Computed values

Formula, System, Theory, Remark, "Number of unrestored bonds in the slab between the remaining atoms, after relaxing", Count of newly formed bonds among the remaining slab atoms after relaxation
"silicon (100)-(2×1) with each dimer atom bonded to one hydrogen, after 3.4 per nm² of the hydrogen is replaced by fluorine", "one impact of a neutral 25 eV Ar atom, along the normal, straight-in line passing 1.44 Å from F (z = +1.5 Å) and 1.75 Å from Si (z = 0), z from the top, slab at 0 K", r2SCAN molecular dynamics, "not checked against measurements; one trajectory, not a mean", 2, 1